DFT results

compound	symmetry	method	magnetic moment per atom [μ_B/atom]
CdSc2O4	Cmcm	r²SCAN	0.00
Ni3InGe2	P6/mmm	r²SCAN	0.00